First-principles data

Crystal  Symmetry  Theory  CIELAB lightness L*  CIELAB red-green coordinate a*  b* value  CIELAB chroma
W2Be17  R-3m  r2SCAN meta-GGA  74  2  3  3